Computed values

| Compound | Symmetry | Functional | Result | experiment |
|---|---|---|---|---|
| Pt2TiLi | Fm-3m | r²SCAN | density 12.90 g/cm³; energy above competing phases 40 meV/atom; cohesive energy 5.29 eV/atom; states at Fermi level 0.60 per eV per atom | - |
| AlBaRbF6 | P3m1 | r²SCAN | density 4.75 g/cm³; cohesive energy 5.15 eV/atom | - |
| Pb2SrAs2 | R-3m | rev-vdW-DF2 | density 7.12 g/cm³; energy above competing phases -74 meV/atom; states at Fermi level 0.01 per eV per atom | - |
| ThSe2Cl2 | C2/m | r2SCAN+rVV10 | density 5.21 g/cm³; energy above competing phases 31 meV/atom; cohesive energy 4.77 eV/atom | - |
| MgY3N | Pm-3m | r²SCAN | density 4.36 g/cm³; energy above competing phases 2 meV/atom; states at Fermi level 0.79 per eV per atom | - |
| Ti3Te | Pm-3m | r²SCAN | density 6.38 g/cm³; cohesive energy 4.41 eV/atom; states at Fermi level 0.962 per eV per atom | - |
| LaAgNb4O12 | P1 | r²SCAN | density 5.53 g/cm³; energy above competing phases 23 meV/atom; cohesive energy 6.53 eV/atom | - |
| TiO(SO4) (titanium(IV) oxysulfate) | Cc | r2SCAN+rVV10 | density 3.23 g/cm³; energy above competing phases 23 meV/atom; cohesive energy 5.42 eV/atom | TiO(SO4) (phase not stated): density = 2.96 g/cm³ |
| Au4HgTl2 | R-3m | GGA-PBEsol | density 15.41 g/cm³; states at Fermi level 0.37 per eV per atom | - |
| YAl2C2 | P63/mmc | r²SCAN | density 4.31 g/cm³; energy above competing phases 26 meV/atom; cohesive energy 5.74 eV/atom; states at Fermi level 0.15 per eV per atom | - |
| SnAu2Sb3 | R-3 | r2SCAN+rVV10 | density 9.76 g/cm³; energy above competing phases 26 meV/atom; cohesive energy 3.31 eV/atom; states at Fermi level 0.44 per eV per atom | - |
| SrCaInN | Cmcm | r2SCAN+rVV10 | density 4.44 g/cm³; energy above competing phases 9 meV/atom; cohesive energy 3.70 eV/atom; states at Fermi level 0.29 per eV per atom | - |
| GaCsSe2-mC16 | C2/c | r2SCAN+rVV10 | density 4.50 g/cm³; energy above competing phases 24 meV/atom; cohesive energy 3.46 eV/atom | - |
| Li2IBr | P4/nmm | r2SCAN+D4 | density 3.84 g/cm³; energy above competing phases 24 meV/atom | - |
| Y2SnCl2 | R-3m | r2SCAN+rVV10 | density 4.31 g/cm³; energy above competing phases 87 meV/atom; cohesive energy 4.75 eV/atom; states at Fermi level 0.16 per eV per atom | - |
| AlKGe | P4/nmm | r2SCAN+rVV10 | density 3.09 g/cm³; energy above competing phases -89 meV/atom; cohesive energy 3.19 eV/atom; states at Fermi level 0.14 per eV per atom | - |
| Zn5Te4I2 | P-4m2 | optB86b-vdW | density 5.33 g/cm³; energy above competing phases 3 meV/atom | - |
| Th2La | P4/nmm | r²SCAN | density 9.96 g/cm³; energy above competing phases 8 meV/atom; cohesive energy 5.27 eV/atom; states at Fermi level 1.21 per eV per atom | - |
| HfIrSi | P-62m | GGA-PBEsol | density 14.29 g/cm³; states at Fermi level 0.48 per eV per atom | - |
| Cs2Si2Te5 | C2/c | r2SCAN+rVV10 | density 4.31 g/cm³; energy above competing phases -6 meV/atom; cohesive energy 3.26 eV/atom | - |
| Bi4Sr3Li4 | Immm | r2SCAN+rVV10 | density 6.22 g/cm³; energy above competing phases -3 meV/atom; cohesive energy 2.95 eV/atom; states at Fermi level 0.18 per eV per atom | - |
| Cs2Ge2Se5 | P-43m | r2SCAN+rVV10 | density 3.70 g/cm³; cohesive energy 3.38 eV/atom | Cs2Ge2Se5 (monoclinic): density = 4.26 g/cm³ (calculated from X-ray cell) |
| La3BN | P3m1 | r2SCAN+rVV10 | density 5.77 g/cm³; energy above competing phases 284 meV/atom; cohesive energy 5.28 eV/atom; states at Fermi level 0.61 per eV per atom | - |
| RhCuH2 | R-3m | r²SCAN | density 8.19 g/cm³; energy above competing phases 64 meV/atom; cohesive energy 3.46 eV/atom; states at Fermi level 0.24 per eV per atom | - |
| Mo2ScN | P4/nmm | r²SCAN | density 7.55 g/cm³; energy above competing phases 162 meV/atom; cohesive energy 5.93 eV/atom; states at Fermi level 0.58 per eV per atom | - |
| BaZnIn3 | I4mm | GGA-PBEsol | density 6.86 g/cm³; states at Fermi level 0.41 per eV per atom | - |
| ZnB2H8 | I4122 | r²SCAN | density 1.10 g/cm³; energy above competing phases 6 meV/atom; cohesive energy 3.02 eV/atom | - |
| Ga2B4P6O24 | P-4 | r²SCAN | density 2.99 g/cm³; energy above competing phases 20 meV/atom; cohesive energy 5.71 eV/atom | - |
| PtBrF | P3m1 | r2SCAN+rVV10 | density 7.99 g/cm³; energy above competing phases 69 meV/atom; cohesive energy 3.55 eV/atom | - |
| CaSnI4 | Pmma | optB86b-vdW | density 4.52 g/cm³; energy above competing phases 39 meV/atom | - |
| MoAgCsO4 | I-4 | r²SCAN | density 4.31 g/cm³; energy above competing phases 13 meV/atom; cohesive energy 4.72 eV/atom | - |
| Sr2K2OI4 | Ibam | r2SCAN+rVV10 | density 3.99 g/cm³; energy above competing phases 38 meV/atom; cohesive energy 3.66 eV/atom | - |